We ran r2SCAN+rVV10 on a short-circuited Pt(111)/wurtzite Al0.67Sc0.33N(0001)/Pt(111) capacitor (8 cation planes thick, ordered alloy with zigzag chains of the rarer cation, fcc Pt strained to fit the film, abrupt single-domain model, with 1 N removed and 1 O added for each outermost cation at its top interface, polarized toward the top interface, at the interface that the polarization points away from) (remark: not checked against measurements) and found that its areal density of contacts from the film's N to the electrode's Pt is 10.9 per nm², its shortest length of contacts from the film's N to the electrode's Pt is 2.10 Å, its mean length of contacts from the film's N to the electrode's Pt is 2.15 Å, its areal density of contacts from the film's Sc to the electrode's Pt is 14.5 per nm², its shortest length of contacts from the film's Sc to the electrode's Pt is 2.62 Å and its mean length of contacts from the film's Sc to the electrode's Pt is 3.28 Å.